Computed values

formula, space group, method, energy separation of the spin-split conduction bands [meV], spin-splitting parameter α of the conduction band [eV Å]
Cl1 H1 I1 La1, P6₃mc, r2SCAN + SOC, 6, 0.13